Simulation summary

| crystal | space group | system | theory | result |
|---|---|---|---|---|
| LiYPo2 | R-3m | neutral vacancy on the yttrium sublattice (V_Y), 28-atom supercell | GGA-PBEsol | maximum atom-resolved spin moment 0.077 μ_B |
| Hf3ZrMn4Rh4Ge4 | P-43m | - | r²SCAN | effective mass of electrons 1.99 m_e |
| BaCo2B2 | I4/mmm | (101)-oriented surface, 13.7 Å slab | r²SCAN | electron work function 3.8 eV |
| AgGa7 | Fm-3m | aluminum incorporated on the gallium sublattice (Al_Ga) (next to 12 Ga), 1 of 28 replaced | r²SCAN | density of states N(E) averaged over approximately E_F ± 0.4 eV 0.364 states/eV per atom |
| 2H-tungsten ditelluride | - | bismuth incorporated on the tellurium sublattice (Bi_Te), 1 of 16 replaced | r2SCAN+rVV10 | substitutional energy 1.7 eV |
| Sc2IrAg | P4/mmm | - | r²SCAN | density of states N(E) averaged over approximately E_F ± 0.4 eV 0.574 states/eV per atom |
| double perovskite barium holmium tantalate | - | (110)-oriented surface, 11.9 Å slab | HSE | net spin moment 0.4 Bohr magnetons per atom |
| LiBiF4 | I41/a | (101) surface, 4.8 Å film | SCAN+rVV10 | valence band maximum below the vacuum level 7.5 eV |